DFT results

When Fe$_2$CoNi (No. 123) is calculated with DFT (PBEsol), the net moment is 1.95 μB per atom.
When HfVS$_4$ (No. 7) is calculated with mBJ, the net moment is 0.17 μB per atom.
When the (010) surface of iron diantimonide (No. 58) (slab thickness = 16.3 Å) is calculated with DFT (PBE), the net moment is 0.40 μB per atom.
When the (111) surface of TiAg$_3$ (No. 221) (slab thickness = 4.7 Å) is calculated with DFT (PBEsol), the net moment is 0.35 μB per atom.
We ran AM05 on the (11-20) surface of CoCu (No. 166) (slab thickness = 4.9 Å) and found that its net moment is 0.84 μB per atom.
Experiment gives CoFe (ordered CsCl type, Pm-3m) a saturation moment per atom of 2.5 μB (298 K, atomically ordered, approximate value). We ran DFT (PBE) on CoFe (R-3m) and found that its net moment is 2.03 μB per atom.
When the (101) surface of tetragonal diiron boride (No. 140) (slab thickness = 8.0 Å) is calculated with DFT (PBEsol), the net moment is 1.30 μB per atom.
We ran DFT (PBEsol) on 2H-barium manganite (No. 194) (remark: not the ground state) and found that its net moment is 0.60 μB per atom.
We ran DFT (PBEsol) on TaCrN$_2$ (No. 174) and found that its net moment is 0.28 μB per atom.
When Co (fcc, Fm-3m) is measured, the saturation moment per atom is 1.7 μB (approximate value). We ran DFT (PBE) on dhcp cobalt and found that its net moment is 1.63 μB per atom.
When the (001) surface of LaMnSi$_2$ (No. 63) (slab thickness = 4.0 Å) is calculated with DFT (PBEsol), the net moment is 0.85 μB per atom.
When PdCo$_2$ (No. 164) is calculated with LDA (VWN), the net moment is 1.25 μB per atom.
We ran DFT (PBEsol) on the (100) surface of dimanganese antimonide (No. 129) (slab thickness = 9.7 Å) (remark: not the ground state) and found that its net moment is 1.57 μB per atom.
When the (001) surface of Li$_2$MnCoAs$_2$ (No. 115) (slab thickness = 12.4 Å) is calculated with DFT-LDA (remark: doubtful), the net moment is 0.19 μB per atom.
We ran DFT (PBE) on the (11-20) surface of KNdO2 (R-3m) (5.4 Å film) and found that its net moment is 0.75 μB per atom.
We ran DFT (PBEsol) on the (010) surface of VMo$_2$GeSi$_5$ (No. 8) (slab thickness = 6.8 Å) and found that its net moment is 0.13 μB per atom.
We ran DFT (PBE) on the (110) surface of L10 CoPt (P4/mmm) (9.5 Å film) and found that its net moment is 1.20 μB per atom.
We ran DFT (PBEsol) on the (001) surface of MoCrSiGe (No. 4) (slab thickness = 4.8 Å) and found that its net moment is 0.37 μB per atom.
We ran DFT (PBEsol) on a slab model of the (001) surface of FeCo$_2$ (thickness ≈ 8 Å, indexed as {0001} in the underlying hexagonal cell, Ru substituted for the outermost Fe) and found that its net moment is 1.46 μB per atom.
We ran DFT (PBEsol) on Co$_3$NiCu$_2$ (No. 12) and found that its net moment is 0.90 μB per atom.
We ran revPBE on Fe$_2$Ni (No. 164) and found that its net moment is 1.90 μB per atom.
When a slab model of the (001) surface of Sr$_2$VO$_4$ (~13 Å thick, outermost Sr replaced by Ba) is calculated with DFT (PBEsol), the net moment is 0.11 μB per atom.
We ran r2SCAN meta-GGA on NiNbO$_4$ (No. 13) and found that its net moment is 0.17 μB per atom.
We ran vdW-DF2 on the (0001) surface of Fe$_3$Ni$_2$ (No. 166) (slab thickness = 8.1 Å) and found that its net moment is 1.94 μB per atom.
When Ni$_4$MgMnSn$_2$ (No. 123) is calculated with r2SCAN meta-GGA, the net moment is 0.54 μB per atom.
We ran optB88-vdW on TiAlGa$_2$O$_6$ (No. 146) and found that its net moment is 0.10 μB per atom.
We ran DFT (PBEsol) on RuCo$_3$Ni$_2$ (No. 156) and found that its net moment is 0.94 μB per atom.
When an isolated sheet of VCrBr$_3$Cl$_3$ is calculated with DFT (PBEsol), the net moment is 0.62 μB per atom.
We ran DFT-LDA on the (110) surface of Fe$_2$CuNi (No. 123) (slab thickness = 3.6 Å) and found that its net moment is 1.67 μB per atom.
In the lab, CoPd (Fm-3m) shows a saturation moment per atom of 1.16 μB (extrapolated to 0 K and infinite field, magnetic induction). When CoPd (No. 166) is calculated with DFT (PBEsol), the net moment is 1.08 μB per atom.
We ran DFT (PBEsol) on CuSnO2 (I4mm) and found that its net moment is 0.00 μB per atom.
We ran WC on the (11-20) surface of Mn$_2$SbBi (No. 187) (slab thickness = 8.4 Å) and found that its net moment is 1.77 μB per atom.